Simulation summary

DFT (PBEsol) run on TaSb4 (C2/c), on the lattice of VSb4 (remark: without LO-TO splitting) finished: top zone-centre optical mode = 230 cm-1
hybrid DFT (HSE06) run on ZrN (R3m) finished: near-Fermi-level density of states (DOS, window half-width ≈ 0.2 eV) = 0.067 states/eV per atom